Simulation summary

- amorphous mixed oxide of indium, gallium and zinc in the atomic proportions 3:1:1, O atom (bonded to 3 In; to 3 In and 1 Zn without the defect; 2.49 Å from the defect) at an O vacancy (charge +2; the missing O was bonded to 2 In and 1 Ga; nearest metals Ga at 1.9 Å, In at 2.2 Å, In at 2.2 Å, In at 3.4 Å and In at 3.8 Å): LAK on r2SCAN geometries (remark: such values missed their lab check; a learned potential made the glass; includes a lasting rearrangement of the glass) C_Q(¹⁷O) -2.81 MHz
- iPrOH adsorbed on β-Si3N4(0001) with 6.0 OH and 6.0 NH per nm², coverage 0.67 per nm², intact: rev-vdW-DF2//r2SCAN+rVV10 (remark: not checked against measurements; the surface is metastable, as it has a lower form) adsorption energy, negative when adsorption is favourable -0.79 eV
- gas-phase dissociative electron attachment e⁻ + ZrCpBr → ZrCp + Br⁻: r2SCAN-D4//ωB97X-D3(BJ) (remark: not checked against measurements; a ground state's spin is unsure) thermodynamic threshold energy at 0 K 1.61 eV
- amorphous Al2O3 with 7.2 F per nm², O atom (bonded to O and Al of the surface) of adsorbed atomic O, coverage 0.90 per nm²: r2SCAN on r2SCAN+rVV10 geometries (remark: one small patch, and a learned potential made the glass; the surface is metastable, as it has a lower form; a bond of the surface opens) Bader charge on O in the ground state -0.74 e
- monoclinic hafnium(IV) oxide, Si-on-Hf substitution, charge +1, spin 1/2, about C1 symmetry, nucleus: Si with 5 O at 1.71 to 1.88 Å, part of the defect, 2.76 Å from the atom with the most spin: PBEsol on HSE06 geometries spin-up minus spin-down electron count in the atom's Voronoi cell -0.005 electrons
- Br in place of one Ta atom in the top plane of the Ta(110) surface, Br relaxes off the site: RPBE on rescaled rev-vdW-DF2 geometries (remark: the same calculation in rev-vdW-DF2 missed its lab check on pure metals) Br-for-Ta substitutional energy with μ(Br) = E(HBr, gas) − ½E(H$_2$, gas) and μ(Ta) = E(solid Ta) per atom -1.04 eV, segregation energy E$_{seg}$ with respect to the same type of site at a depth of 4.6 Å (negative if this site is favoured) -3.91 eV
- vacuum-separated ZrO$_2$ ($\bar{1}$11) slab containing 5 cation layers and constructed from the monoclinic structure (space group P21/c), with 3 H2O taken up on each face per 44 Å² cell: r2SCAN+rVV10 (remark: not checked against measurements; sensitive to the arrangement of H; the k-mesh can miss a band edge) two-surface average ionization energy (IE) 6.24 eV, electron affinity E$_{vac}$ − E$_C$ (avg. of both sides) 2.00 eV, computed band-gap energy (counting any surface states) 4.24 eV
- dissociation of C$_{10}$H$_{16}$N$_2$O$_8$ into H⁺ and C$_{10}$H$_{15}$N$_2$O$_8$⁻ in aqueous solution, ligand, in any protonation state: ethylenediaminetetraacetate: ωB97M-V/C-PCM//B3LYP-D4 with no outer waters and a literature proton hydration energy (remark: the same calculation in ωB97M-V/SMD missed its lab check) acid dissociation exponent at 25 °C 3.5
- EtSH adsorbed on hydroxylated wurtzite ZnO(10-10), with 3.0 terminal OH, 3.0 bridging OH and 3.0 H2O per nm², coverage 0.75 per nm², intact: ωB97M-V//r2SCAN+rVV10 (remark: not checked against measurements; at best metastable, as a reacted form is lower in r2SCAN+rVV10) adsorption energy, negative when adsorption is favourable -0.50 eV
- gas-phase dissociative electron attachment e⁻ + Cu(acac)(OH2) → Cu(acac)⁻ + H2O, acac: acetylacetonato: PBE0-D3(BJ)//ωB97X-D3(BJ) (remark: not checked against measurements) thermodynamic threshold energy at 0 K 0.26 eV
- surface reaction CH$_3$OH(ads) + O(ads) → CH$_3$O(ads) + OH(ads) on W(110): harmonic transition-state theory on r2SCAN+rVV10//rev-vdW-DF2 (remark: the same calculation in rev-vdW-DF2 missed its lab check on barriers; a lower minimum lies just before the saddle) base-10 logarithm of the per-site forward rate constant in s⁻¹ at 200 °C and unit coverages 10.3, base-10 logarithm of the per-site forward rate constant in s⁻¹ at 300 °C and unit coverages 10.6, base-10 logarithm of the per-site forward rate constant in s⁻¹ at 400 °C and unit coverages 10.8
- (3-aminopropyl)triethoxysilane adsorbed on 4H-SiC(0001), with one OH on each top Si atom, coverage 0.56 per nm², intact: r2SCAN+rVV10 (remark: not checked against measurements; an idealized termination) adsorption energy, negative when adsorption is favourable -1.24 eV
- interstitial B at the metastable form of the coincidence interface of Al-terminated θ-CuAl2(001) with Ta-terminated WC-type TaN(0001), one solute atom per 1.08 nm², matched at 3:15 surface cells, rotated by 15°, TaN strained by 0.1% and -3.7%: r2SCAN (remark: not checked against measurements; an idealized interface, with no sites tried inside the TaN; the clean interface may be only metastable) interstitial segregation energy from bulk CuAl$_2$ at the lowest-energy segregation site (negative if exothermic) -1.38 eV
- bulk solid AlF$_3$ (space group R-3c), etch reaction AlF3(s) + N2H4(g) → AlF3(N2H4)(g): ωB97M-V//r2SCAN+rVV10 (remark: only r2SCAN+rVV10 has a lab check's verdict) ΔE$_{overall}$ per atom removed 1.45 eV
- aqueous equilibrium [MoO3(OH)]⁻ + C2H5NO2 ⇌ [MoO3(C2H4NO2)(H2O)]⁻, ligand, in any protonation state: glycinate: ωB97M-V/SMD//B3LYP-D4 with 12 explicit outer waters plus a DLPNO-CCSD(T) correction found without them (remark: not checked against measurements, and ωB97M-V/SMD's mean absolute error on binding constants is 1.8 log units) logarithmic equilibrium constant log K at 25 °C 2.7
- amorphous mixed oxide of indium, gallium and zinc in the atomic proportions 2:1:1, In atom (with a share of the trapped electrons; neighbours O at 2.08, 2.19, 2.29, 2.49 and 2.51 Å; nearest metal Ga at 2.62 Å; 2.97 Å from the defect) at interstitial H (charge -1; as a hydroxyl; nearest metals In at 2.8 Å, In at 2.8 Å, In at 2.9 Å, In at 3.0 Å and In at 3.1 Å): HSE06 on r2SCAN geometries (remark: such values missed their lab check, which had only other elements; a learned potential made the glass; it may ionize in a larger cell; metals trap two of the electrons, and in HSE06 such forms are almost never as stable as charge +1; includes a lasting rearrangement of the glass) ¹¹⁵In NMR quadrupolar coupling parameter C_Q -408 MHz, quadrupole asymmetry parameter η 0.22